Q: What does r2SCAN give for MoVAlO7 (No. 62)?
A: The density is 3.38 g/cm³, the energy above competing phases is 1 meV/atom and the cohesive energy is 5.92 eV/atom.